DFT results

Crystal, Case, Method, Remark, Harmonic wavenumber [cm-1]
α-quartz SiO2(0001) with 9.7 geminal silanols per nm², "band of the Si-O stretch of OH bonded to Si (the lower in wavenumber of 2 such; one mode per cell), lateral cell size 1.4 nm²", rev-vdW-DF2, "such values missed their lab check in r2SCAN+rVV10; less sure, as it couples to atoms that were held", 873